DFT results

formula  space group  method  remark  result  experiment
GeZn4O5  R3m  SevenNet-0 (machine-learned potential)  without LO-TO splitting  ω_max(Γ) 520 cm-1  -
rock-salt TlCl  Fm-3m  r2SCAN meta-GGA  -  electron band mass 0.36 m₀  TlCl (phase not stated): electron mass 0.551 m_e (polaron mass, at 5 K or lower, cyclotron resonance)